| Crystal | Symmetry | System | Method | Result |
|---|---|---|---|---|
| ZnHgSe$_{2}$ | P3m1 | pressure: 1.5 GPa | PET-MAD-S 1.6 (machine-learned potential) | volume 25.4 Å³/atom |
| TiZrHf$_{2}$O$_{8}$ | Pmm2 | pressure: 4.5 GPa | DFT-r2SCAN | calculated smallest direct gap 3.295 eV |
| AlGaO$_{3}$ | R3m | - | PBE+D3 | mean electron effective mass 0.32 m_e |
| WMoP2Cl2 | P-6m2, No. 187 | - | DFT (LDA) | density of states within about 0.2 eV of the Fermi level 0.686 states/eV per atom |
| Mn2CoNiGe2 | P-6m2 | -1% biaxial strain in the (0001) plane | PET-OMat-S (machine-learned potential) | energy relative to the unstrained cell 2.794 meV/atom; mean in-plane stress, positive in tension -3.669 GPa |
| ZnMgO$_{2}$ | Pmmn | ε = +3.6% along [001], all other strain components zero | DFT-PBE | mean electron effective mass 0.24 m_e |
| SnSi$_{2}$ | P3m1 | - | HSEsol | calculated band gap 0.62 eV |
| AlGaCu$_{3}$Ce | P2/m | - | DFT (LDA) | formation energy -0.34 eV/atom |